Calculated properties

[PET-OMAD-S (machine-learned potential)] Nb2MoAs6 (niobium molybdenum arsenide) in C222 (remark: doubtful: it relaxed to a cell whose proportions differ from the given one's by over 8%): ΔHf = -0.2 eV/atom
[SCAN] Ba2SrPbTe4 (barium strontium lead telluride) in P2/m: ΔHf = -1.6 eV/atom